Computed values

r2SCAN+rVV10 run on hexagonal La(0001)/LaSeF(0001) (remark: this method failed a lab check: work of separation) finished: work per unit area to separate the interface into two free surfaces = 1.47 J/m²